(112̄0)-oriented rhombohedral Bi₃In₃Se₈ surface (space group #166) by r2SCAN+rVV10 → WF 4.46 eV
Ti3Mn2Rh (space group P4/mmm), (100) surface by DFT-r2SCAN → WF 3.61 eV
LaIrO4 (space group P21/c), (110) surface by DFT-r2SCAN → WF 5.48 eV
Sc4TaN5 (space group C2/m), (101) surface by r2SCAN+rVV10 → WF 2.18 eV
Re3Fe (space group I4/mmm), (111) surface by DFT-r2SCAN → WF 4.77 eV
GdFe4B (space group P6/mmm), (11-22) surface by DFT-r2SCAN → WF 3.67 eV
(130)-oriented orthorhombic Nb₃CP surface (space group #63) by DFT-r2SCAN → WF 3.99 eV
(103)-oriented tetragonal UPd₂Si₂ surface (space group #139) by DFT-r2SCAN → WF 3.99 eV
(311̄)-oriented monoclinic Pd₄AuB surface (space group #12) by DFT-r2SCAN → WF 4.88 eV
LuNiGa4 (space group Cmcm), (010) surface, no spin by DFT-r2SCAN → WF 4.38 eV
(101)-oriented orthorhombic FeB₄ surface (space group #58) by r2SCAN+rVV10 → WF 4.89 eV
(100)-oriented tetragonal FeCo₅Ga₂ surface (space group #139) by DFT-r2SCAN → WF 4.78 eV
(112̄0)-oriented hexagonal Ta₅N₆ surface (space group #193) by DFT-r2SCAN → WF 3.84 eV
(110)-oriented NaTl-type LiZn surface by DFT-r2SCAN → WF 3.75 eV
(001)-oriented tetragonal ZrTiAs surface (space group #139) by r2SCAN+rVV10 → WF 2.96 eV
Heusler Ru2TaGa (space group Fm-3m), (331) surface by r2SCAN+rVV10 → WF 4.55 eV
(001)-oriented orthorhombic LiRu₃Al₄ surface (space group #47) by DFT (LDA) → WF 3.24 eV
YReB4 (space group Pbam), (110) surface by r2SCAN+rVV10 → WF 3.91 eV
(103)-oriented orthorhombic CrMn₂AlB₄ surface (space group #47) by DFT-r2SCAN → WF 4.73 eV
(312̄)-oriented monoclinic Fe₅Sn surface (space group #12) by DFT-r2SCAN → WF 4.01 eV
(100)-oriented orthorhombic Mn₅FeCo₆ surface (space group #65) by DFT-r2SCAN → WF 4.44 eV
(121)-oriented orthorhombic Ti₄Al surface (space group #74) by DFT-PBEsol → WF 4.11 eV
(001)-oriented tetragonal Ti₂Si surface (space group #140) by DFT (LDA) → WF 4.66 eV
WMoNiP3 (space group C2/m), (201) surface, no spin by DFT-r2SCAN → WF 4.88 eV